Computed values

DFT (r2SCAN) run on cubic Y3Au3Sb4 (space group I-43d), (211) facet, terminated by Au over Sb, from the bulk band edges finished: conduction band minimum below the vacuum level = 4.39 eV
r2SCAN+rVV10 run on orthorhombic Y2GaTe (space group Cmcm), (111) facet, terminated by YGa over Y finished: E_surf = 0.94 J/m²
DD-RSH-CAM run on orthorhombic Cd2ZnSe3 (space group Imm2), selenium vacancy (V_Se), Wyckoff site 2b, x = 0, y = 0.5, z = 0.72 finished: trap level E_t − E_v (2+/0) = 1.55 eV, trap depth E_c − E_t (2+/0) = 0.68 eV
r2SCAN+U run on rhombohedral TiTa3O6 (space group R-3), (11-20) facet, terminated by O over O (out of TaO2), TaO (out of TaO2) and TaO finished: occupied surface-state energy referenced to the valence band top = 0.15 eV, isotropic surface stress f (tensile positive) = -0.3 N/m
hybrid DFT (HSE06) run on Sr2MgMoO6 (space group I4/m), (001) surface, ending in Sr2O2 over MgMoO4, from the bulk band edges finished: conduction band minimum below the vacuum level = 1.83 eV
r2SCAN+U run on trigonal BaAg2MnV2O8 (space group P-3), (10-10) facet, terminated by O (out of AgVO2) over AgVO (out of AgVO2) and O finished: magnetic moment within the atomic spheres of the uppermost Mn atoms = 4.09 μB
r2SCAN+rVV10 with HSE06 band edges run on monoclinic BiInS3 (space group P2_1/m), substitutional fluorine on the sulfur site (F_S), Wyckoff site 2e at 0.43, 0.25, 0.15, growth conditions giving the lowest defect formation energy (remark: further charges may be stable) finished: formation energy (E_F = E_g/2) = 0.25 eV
DFT (r2SCAN) run on SiC (space group P63mc), O migration by the vacancy mechanism, 4H, on C's site, paired with a vacancy of C, charge +2 finished: 2D migration barrier in the (0 0 1) plane = 4.14 eV, energy at the top of the highest solute-atom jump = 2.38 eV, upper bound on the 3D migration barrier = 5.08 eV